Q: What does r2SCAN+U give for Cu1 O1 Tl1 [C2/m]?
A: The shear modulus is 7 GPa and the Young's modulus E is 20 GPa.

Task: estimate the r2SCAN+rVV10 result for Cu1 Rb1 S3 Te1 [P2₁3].
Answer: bulk modulus B0 15 GPa

Q: What does r2SCAN, without spin-orbit coupling, over all directions give for Se2S [P2/c]?
A: The effective mass of electrons is 0.52 m₀.

Task: estimate the r²SCAN result for ThZrNi2InBi [Fdd2].
Answer: D_calc 9.65 g/cc, E_compound − E_competing phases 65 meV per atom and energy of cohesion 4.81 eV per atom

Task: estimate the phonons at Γ and the response to a field (r2SCAN) result for silver diphosphide [P2₁/c] (temperature: 600, bands: hse06, carriers: holes, doping: 19).
Answer: AMSET input static dielectric constant ε0 13.5 and effective polar-optical-phonon (POP) energy 16 meV

Task: estimate the r²SCAN result for Hf1 Mg1 O6 W1 [R3].
Answer: net spin moment 0.00 Bohr magnetons per atom

Q: What does r²SCAN give for pyrite-type silicon diphosphide [Pa3̄]?
A: The shear modulus is 89 GPa and the Young's modulus E is 214 GPa.

Task: estimate the HSE06 result for CdGa2GeAs4 [I-4].
Answer: theoretical energy band gap 0.49 eV

Task: estimate the r²SCAN result for Mo1 N2 Ta1 [P6̄m2].
Answer: formation energy from the elements -0.82 eV per atom

Task: estimate the Boltzmann equation in PET-MAD, on a structure that the potential relaxed and DFT didn't result for NaGaO2 [R-3m] (temperature: 300).
Answer: mean phonon thermal conductivity κph at 300 K from the Peierls-Boltzmann equation with a learned interatomic potential 12.52 W m-1 K-1, MLIP-BTE lattice thermal conductivity κL in the best-conducting direction at 300 K 14.79 W m-1 K-1, smallest eigenvalue of κ_lat (ML potential, phonon BTE, T = 300 K) 7.97 W m-1 K-1, ratio of maximum to minimum directional lattice thermal conductivity at 300 K from the Boltzmann transport equation with a machine learning interatomic potential 1.86, average isotopically pure lattice thermal conductivity at 300 K (BTE, machine-learning potential) 12.59 W m-1 K-1 and mean ratio of phonon linewidth to phonon frequency at 300 K from the Boltzmann equation with MLIP force constants 2.45 %

Q: What does r²SCAN give for Ge2 Ho1 Rh1 [Immm] (remark: 4f moments left out)?
A: The net spin moment is 0.00 Bohr magnetons per atom.

Q: What does r²SCAN give for La3Bi3O11 [Pn-3]?
A: The V/N is 15.0 Å3/atom.

Task: estimate the r2SCAN+rVV10 result for Ga1 Mg1 Sb1 Se1 [Pmn2₁].
Answer: V/N 27.6 Å3/atom

Q: What does r²SCAN give for Zn5SeS4 [I-4]?
A: The formation energy from the elements is -0.95 eV per atom.

Q: What does HSE06, with r2SCAN's spin-orbit correction give for Ba1 Ge1 N5 P1 Sn1 [P2₁2₁2₁] (wavelength: 248, thickness: 2000, diameter: 50, bias: 3, gap: HSE06, bands: semilocal)?
A: The theoretical energy gap of the photodiode's absorbing layer is 3.02 eV.

Q: What does r²SCAN give for DyTaB4 [P6/mmm]?
A: The shear modulus is 227 GPa and the Young's modulus E is 516 GPa.

Task: estimate the r²SCAN result for Cu1 F5 V1 [C2/c].
Answer: V/N 12.4 Å3/atom

Q: What does r2SCAN+D4 give for 1T-germanium ditelluride [P3̄m1]?
A: The bulk modulus B0 is 27 GPa.

Task: estimate the r2SCANh result for Au2 Cd1 S4 Si1 [I4̄2d] (remark: without LO-TO splitting).
Answer: highest Γ-point phonon frequency 533 cm⁻¹

Q: What does r2SCAN+rVV10 give for B1 Li6 O8 P3 [Pm]?
A: The formation energy from the elements is -2.30 eV per atom.

Task: estimate the r2SCAN+rVV10 result for Bi1 Sn3 Te2 [P3̄m1].
Answer: intermediate-to-maximum principal plasma frequency ratio 1, solar absorptance of a flat surface 34 %, daylight transmittance at a film thickness of 10 nm 20 %, −Re(ε)/Im(ε) at a wavelength of 633 nm 0.50, optical reflectivity at a wavelength of 633 nm 68 % and polarised reflectance contrast ΔR at 633 nm 5 points

Task: estimate the r²SCAN result for B6 Mg4 O13 [I4̄3m] (temperature: 300).
Answer: four-phonon scattering fraction for heat-carrying modes at 300 K from the Boltzmann transport equation with r2SCAN 3.0 %

Q: What does r²SCAN give for Zr3NiAl2N [Fd-3m]?
A: The formation energy from the elements is -1.06 eV per atom.

Task: estimate the Boltzmann equation in r2SCAN result for Al1 N5 P2 Zn1 [Cm] (temperature: 300, grain: 20).
Answer: average lattice thermal conductivity at 300 K from the Boltzmann transport equation with r2SCAN 44.81 W m-1 K-1, smallest eigenvalue of the κL tensor at 300 K (r2SCAN-BTE) 30.41 W m-1 K-1, κL anisotropy (max/min) at 300 K from the r²SCAN phonon BTE 2.07, mean phonon Γ/ω at 300 K (r2SCAN BTE) 0.57 %, Wigner coherence term as a fraction of the total lattice thermal conductivity at 300 K (r2SCAN, Boltzmann transport) 0.28 % and average lattice thermal conductivity at 300 K for a grain size of 20 nm (r2SCAN) 10.0 W m-1 K-1

Q: What does r²SCAN give for Ni2GeSi [P21/m]?
A: The V/N is 12.6 Å3/atom.

Q: What does HSE06, on the structure from r2SCAN give for Nb1 O6 Ti1 V1 [Pc]?
A: The high-frequency dielectric constant is 5.68.

Q: What does PBEsol, with HSE06's band energies give for zinc(II) selenide [P4/nmm] (carriers: both)?
A: The acoustic-phonon contribution to the hole resistivity, to the nearest 5% is 5 % and the hole density-of-states effective mass (HSE06 bands) is 0.69 m₀.

Task: estimate the r2SCAN+rVV10 result for a (041)-oriented Ir1 Sc3 surface [Cmcm].
Answer: WF 3.35 eV

Q: What does r²SCAN give for a (110)-oriented La2 Lu1 O10 S4 Ti4 Y1 surface [Amm2]?
A: The γ_surf is 1.01 J/m².

Q: What does r2SCAN+D4, an upper bound give for Bi2 Ge1 Se4 [Cm]?
A: The energy gain from the polar distortion is 1.3 meV per atom and the energy barrier for polarization reversal is 1.3 meV per atom.

Task: estimate the r2SCAN+rVV10 result for a (120)-oriented ordered Mg₀.₂Zn₀.₈S surface [I4̄].
Answer: γ_surf 0.70 J/m²

Task: estimate the r²SCAN result for CaHf5TiTaCo7Sb7As [R3m].
Answer: formation energy from the elements -0.69 eV per atom